{"compound": "Rb2NaInI4", "space_group": "P2/m", "system": "+0.75% biaxial strain parallel to (100)", "method": "r2SCAN meta-GGA", "longest center-to-vertex distance in the Rb coordination polyhedron [Å]": 3.744, "lattice strain Δd/d0 of the (100) planes [%]": -0.908}